Calculated properties

Within r2SCAN+rVV10, H2 adsorbed on TiN(111), with a full layer of O in the places of the next N, and H on one O in three, carrying the product of O-H* + CoCp2 → O-Co(C5H5)* + CpH (0.93 nm² cell) (remark: the precursor's own reaction is doubtful) is found to have a minimum interatomic distance between H of the adsorbed molecule and O of the substrate surface of 2.54 Å and a net Bader charge of the adsorbed molecule of 0.00 e.

Within transition-state theory on rev-vdW-DF2//r2SCAN+rVV10, bis(cyclopentadienyl)cobalt adsorbed on a full inhibitor layer of bis(dimethylamino)dimethylsilane (bound by SiMe2(NMe2)2 → SiC6H17N2* + ½ H2; 1.9 per nm²), less one molecule per cell, on clean Ru(0001) surface (supercell area of 1.57 nm²) (remark: not checked against measurements; with estimated vibrations) is found to have an Arrhenius desorption activation energy of the intact molecule at 250 °C of 1.14 eV, a common logarithm of k_des in s⁻¹ for the molecularly adsorbed species leaving intact at 150 °C of 4.3, a common logarithm of k_des in s⁻¹ for the molecularly adsorbed species leaving intact at 250 °C of 6.9 and a common logarithm of k_des in s⁻¹ for the molecularly adsorbed species leaving intact at 350 °C of 8.6.

Within transition-state theory on optB88-vdW//r2SCAN+rVV10, trichloro(cyclopentadienyl)hafnium adsorbed on a full inhibitor layer of aniline (bound by aniline + OH* → C6H6N* + H2O; 4.2 per nm²), less one molecule per cell, on amorphous HfO2 with 6.7 OH per 100 Å² of surface (supercell area of 1.19 nm²) (remark: not checked against measurements; one patch of a glass that a learned potential made; with estimated vibrations) is found to have an Arrhenius desorption activation energy of the intact molecule at 250 °C of 0.84 eV, a common logarithm of k_des in s⁻¹ for the molecularly adsorbed species leaving intact at 150 °C of 7.7, a common logarithm of k_des in s⁻¹ for the molecularly adsorbed species leaving intact at 250 °C of 9.7 and a common logarithm of k_des in s⁻¹ for the molecularly adsorbed species leaving intact at 350 °C of 10.9.

The reaction O-[C10H23Si]* + MoCl5 → O-MoCl4* + [C10H23Si]Cl at a full inhibitor layer of (dimethylamino)dimethyl(octyl)silane (bound by SiMe2(nOct)(NMe2) + H* → SiC10H23* + C2H7N; 2.8 per nm²), less one molecule per cell, on amorphous SiO2 with 4.1 OH per nm² (1.45 nm² cell) was studied in optB88-vdW//r2SCAN+rVV10 (remark: not checked against measurements; one patch of a glass that a learned potential made; the reference layer relaxed to a lower form; the slab has a lower form), where its energy of the transition state with respect to the separated reactants equals 1.97 eV, its ΔE‡ (from the adsorbed state) equals 2.86 eV, its energy of the adsorbed products relative to the separated reactants equals 0.61 eV and its reaction energy from the separated reactants to the separated products equals 1.02 eV.